DFT results

Ge4Si7C in P3m1, No. 156, -0.75% (0001) biaxial strain / r2SCAN meta-GGA / volume per atom 19.1 A^3/atom